First-principles data

transition-state theory on r²SCAN-D4//PBE0-D3(BJ) run on the gas-phase reaction SiH4 + NH3 → SiH3(NH2) + H2 (remark: not checked against measurements; the barrier from the reactants' complex may be much higher) finished: log10 k_eff (s⁻¹) per molecule at 100 Pa co-reactant pressure and 200 °C = -13.8, log10 k_eff (s⁻¹) per molecule at 100 Pa co-reactant pressure and 300 °C = -10.7, log10 k_eff (s⁻¹) per molecule at 100 Pa co-reactant pressure and 400 °C = -8.5
a collision-limit estimate on PBE0-D3(BJ) with Lindemann falloff run on gas-phase reaction SiCl3N(CH3)2 → SiCl3N(CH2)(CH3) + H (remark: not checked against measurements) finished: lg(k_upper / s⁻¹) at 300 °C, 100 Pa of N₂ = -16.7
r²SCAN-D4/SMD//B3LYP-D4 run on wet-etch step in which aqueous F⁻ breaks the Ge-Si bond of the SiGe cluster model GeH(GeH₃)(SiH₃)-SiH₃, 3 additional explicit water molecules, 1 M etchant, direct pathway without adduct formation (remark: this method missed its lab check) finished: Gibbs free energy of the reactant complex relative to the separated reactants at 25 °C = 33.9 kJ mol⁻¹, Gibbs energy of the first intermediate relative to the separated reactants (with the bond broken and a new group on the center, 25 °C) = 171.8 kJ/mol, Gibbs free energy of the second intermediate (bond cleaved, new group on the central atom) relative to the separated reactants at 25 °C = 174.6 kJ mol⁻¹, free energy of the H-transfer transition state TS3 relative to the isolated reactants at 25 °C = 169.6 kJ mol⁻¹, free energy of the product complex with respect to the isolated reactants at 25 °C = 68.5 kJ mol⁻¹
PBEsol on HSE06 geometries run on α-quartz SiO2 (P3221), Mg on Si's site, charge -1, spin 1/2, about C1 symmetry, nucleus: Si with 4 O at 1.57 to 1.64 Å, 3.99 Å from the atom with the most spin (remark: HSE06, which gave the structure, may spread the hole too far) finished: atomic spin population (Voronoi partitioning) = 0.002 electrons
transition-state theory on r²SCAN+rVV10 run on a-Si₃N₄ with 4.3 NH₂/nm² and 4.3 NH/nm², reaction N-H* + PCl3 → N-PCl2* + HCl, 1.16 nm² supercell, gas pressure 10 Pa (remark: this method missed its lab check on sticking probabilities; its edge-sharing tetrahedra may be unusually reactive; one patch of a glass that a learned potential made; the adsorbed by-product has given its proton to another atom; the adsorbed molecule has a nearly broken bond; the slab has a lower form) finished: log10(r_net / s⁻¹) per site at 150 °C, competing reactions neglected = 4.2, log10(r_net / s⁻¹) per site at 250 °C, competing reactions neglected = 3.6, log10(r_net / s⁻¹) per site at 350 °C, competing reactions neglected = 3.1, log10(r_net / s⁻¹) per site at 450 °C, competing reactions neglected = 2.6
r²SCAN+rVV10 run on hydrogenated amorphous silicon nitride (a-SiN:H, 20 at.% H, Si₄₄N₆₂H₂₆ supercell), one Ar atom, static geometry at the minimum-energy site of one simulation cell, centre 2.73 Å from the closest atom of the guest-free glass, closest contact Ar···H = 2.73 Å (remark: the glass is a bond-switching model) finished: Bader atomic charge Q(Ar) = -0.01 e, maximum atomic displacement of the glass = 0.01 Å, energy cost of deforming the glass = 0.00 eV
optB88-vdW//r²SCAN+rVV10 run on clean TiN(100) surface, reaction Mo(PhEt)2 → C16H19Mo* + H* (by C-H scission, on the surface's metal atoms; Mo(PhEt)2 = bis(ethylbenzene)molybdenum), slab cell with a surface area of 1.16 nm² (remark: not checked against measurements; a structure isn't fully relaxed) finished: energy of the adsorbed products relative to the separated reactants = -0.26 eV
rev-vdW-DF2 run on SiHCH₂CHCH₂_ad → SiCH₂CHCH₂_ad + H_ad on RhSi(011) (MnP-type, Si-terminated, axes b < a < c) (remark: not checked against measurements) finished: reaction energy with each species adsorbed separately = 0.09 eV
PBEsol (partly with r²SCAN force constants) + T-matrix and Boltzmann transport run on C (Fd-3m), interstitial Ni, neutral, 1e20 defects/cm³ (remark: the same calculation in r2SCAN missed its lab check; from a small supercell, whose images affect the defect strongly) finished: κL at 200 K = 481 W m-1 K-1, κL at 400 K = 360 W m-1 K-1, κL at 600 K = 336 W m-1 K-1
HSE06 at r²SCAN's lattice run on HfSiO4 (I41/amd), F on O's site next to Si on Hf's site, charge -1, C1 symmetry finished: length of the defect's F-Si bond = 1.610 Å
transition-state theory on optB88-vdW//r²SCAN+rVV10 run on Cu(111) (clean surface), (2,4-dimethylpentadienyl)(ethylcyclopentadienyl)ruthenium adsorbed, slab cell with a surface area of 0.88 nm² (remark: not checked against measurements; crowded by its periodic images) finished: Arrhenius activation energy Ea,des for desorption of the intact molecule, T = 250 °C = 1.10 eV, log10 of the molecular desorption rate constant in s⁻¹ at 150 °C = 4.2, log10 of the molecular desorption rate constant in s⁻¹ at 250 °C = 6.7, log10 of the molecular desorption rate constant in s⁻¹ at 350 °C = 8.4, log10 of the molecular desorption rate constant in s⁻¹ at 450 °C = 9.6
optB88-vdW//rev-vdW-DF2 run on CHCHCHCHC + O → CCHCHCHC + OH reaction with all species adsorbed on Ru(101̄5) (remark: not checked against measurements) finished: reaction energy with each species adsorbed separately = -0.38 eV
CCSD(T)//PBE0-D3(BJ) run on gas-phase reaction CuCp(PMe3) → CuCp + PMe3 finished: DH_298 (bond dissociation enthalpy) = 231.6 kJ mol⁻¹
r²SCAN+rVV10 run on adsorbate-free m-HfO₂(1̄11), etch step CHF3(g) → CF2 (near the surface, with no covalent bond to it) + F (on 1 Hf) + H (on 1 O) (CHF3 breaking its C-F bond), A = 1.31 nm² per surface cell (remark: not checked against measurements; a lower path may exist) finished: activation barrier relative to the adsorbed state = 1.12 eV, ETS relative to the separated reactants = 0.36 eV, backward reaction barrier = 0.15 eV, overall barrier height, max(Ej − Ei) for state j after state i = 1.12 eV
transition-state theory on HSE06-D3(BJ)//r²SCAN+rVV10 run on otherwise H-covered Si(110), reaction GeH4(g) → GeH3* + H* (dissociative adsorption) at two top atoms that surface each other across a trough (bare Si and bare Si), 1.25 nm² cell (remark: r2SCAN+rVV10 missed its lab check on barriers; a barrierless path may exist; the saddle may be that of another motion) finished: log10 r (r in s⁻¹ per free site), from the gas phase at 1 Torr and 400 °C = 3.7, log10 r (r in s⁻¹ per free site), from the gas phase at 1 Torr and 600 °C = 3.5, log10 r (r in s⁻¹ per free site), from the gas phase at 1 Torr and 800 °C = 3.5, log10 r (r in s⁻¹ per free site), from the gas phase at 1 Torr and 1000 °C = 3.4
r²SCAN run on a-InGaZnO₄ (low density, 4.75 g/cc), O atom (bonded to 1 In, 1 Ga and 1 Zn; 3.74 Å from the defect) at an O vacancy (charge +2; the missing O was bonded to 1 In, 1 Ga and 1 Zn; nearest metals Zn at 1.7 Å, In at 2.3 Å, Ga at 2.3 Å, Ga at 3.3 Å and Zn at 3.5 Å) (remark: not checked against measurements; a learned potential made the glass; without the cell's charged background, about 0.2 eV higher per unit of positive charge; with the core hole its sign may differ) finished: O 1s XPS binding energy shift (initial-state approximation) referenced to the mean of all O sites in the defect-free film = 0.26 eV, O 1s binding energy shift in the initial-state approximation, relative to the same atom without the defect = 0.22 eV
ωB97M-V/SMD//B3LYP-D4 run on the aqueous cleavage of the Si-O bond of Si(OH)F2-OSiH3 (a cluster model of SiO2) by H2O2 (keeping its O-O bond), 3 further explicit waters, etchant at 1 mol/L, associative path (remark: this method missed its lab check) finished: gas-phase electronic energy component of the Gibbs free energy of activation at 25 °C = 19.9 kJ mol⁻¹, implicit-solvent correction to the activation free energy at 25 °C = -14.4 kJ mol⁻¹, ZPE correction to the activation free energy at 25 °C = 6.4 kJ mol⁻¹, finite-temperature enthalpy correction to the Gibbs free energy barrier (without ZPVE) at 25 °C = -2.3 kJ mol⁻¹, ΔG‡ − ΔH‡ at 25 °C (entropic term, −TΔS‡) = 57.6 kJ mol⁻¹
HSE run on amorphous HfO₂ on an amorphous InGaZn₄O₇ substrate, Zn atom (bonded to 4 O at 1.90 to 2.04 Å; 2.5 Å from the defect's centre; 2.0 Å into the amorphous InGaZn4O7 from the interface) at an O vacancy with added 2 H (charge +2; 0.1 Å into the amorphous InGaZn4O7 from the interface) in a stack (remark: one small model of the interface; includes a wider rearrangement of the stack) finished: zinc partial atomic charge (IAO scheme, ground state) = 1.49 e
scalar-relativistic ωB97M-V run on an isolated pair of neutral Cd and Sb atoms, lowest electronic state found, relative to the separate atoms (remark: not checked against measurements) finished: two-body interaction energy at 0.35 Å separation = 9158.2 eV, two-body interaction energy at 0.4 Å separation = 6357.1 eV, two-body interaction energy at 0.45 Å separation = 4617.8 eV, two-body interaction energy at 0.5 Å separation = 3441.1 eV, two-body interaction energy at 0.6 Å separation = 1958.6 eV, two-body interaction energy at 0.7 Å separation = 1134.0 eV
ωB97M-V//ωB97X-D3(BJ) run on reaction HfCl(NH₂)⁺(g) → HfCl(g) + NH₂⁺(g) (remark: not checked against measurements) finished: E_diss at 0 K = 8.66 eV
HSE run on V_O near the SiO₂/4H-SiC(112̄0) interface, distance to interface 2 = 0.6 Å, in a-SiO₂, nearest neighbors 1 × C, 1 × Si (remark: one site in one model; this method missed its lab check) finished: ε(+1/0) − E_VBM, 4H-SiC = 1.10 eV, +1/0 defect level measured down from the conduction-band bottom of 4H-SiC = 2.04 eV, +1/0 trap level above the valence band edge of amorphous SiO₂ = 3.21 eV, CTL (+1/0) depth below the a-SiO₂ CBM = 4.26 eV
one-shot HSE06 on r²SCAN+rVV10 orbitals and geometries run on a free-standing (-101) film of 8 cation layers cut from monoclinic (P21/c) ZrO2, at +1.5% biaxial strain, bare (remark: not checked against measurements) finished: surface energy γ (mean of both faces, relative to the equally strained crystal) = 1.29 J/m², relative energy (unstrained monoclinic P21/c bulk taken as zero) = 391.6 meV per cation, ΔE_bulk of the parent crystal at the same strain vs. the strain-free m-phase (P21/c) = 25.8 meV per cation
HSE run on monoclinic HZO (Pc), Fe incorporated on the Hf sublattice (FeHf), polar orthorhombic phase, Hf and Zr in alternate (001) planes, charge +2, spin 2, about C1 symmetry, nucleus: O with 1 Fe at 1.83 Å and 2 Zr at 2.14 to 2.22 Å, 1.83 Å from the atom with the most spin (remark: a lower, rearranged state exists; the ground state is unsure) finished: ¹⁷O principal hyperfine coupling constant (smallest in magnitude) = 5.51 MHz, principal component of A(¹⁷O) with the second-largest magnitude = -7.02 MHz, ¹⁷O principal hyperfine coupling constant (largest in magnitude) = -13.0 MHz, core contribution to the ¹⁷O Fermi contact term = 0.24 MHz
a collision-limit estimate on ωB97M-V//PBE0-D3(BJ) with Lindemann falloff run on gas-phase reaction Al(CH3CH(CH2)CH3)F2 → AlF2 + CH3CH(CH2)CH3 (remark: not checked against measurements) finished: lg(k_upper / s⁻¹) at 300 °C, 100 Pa of N₂ = -12.2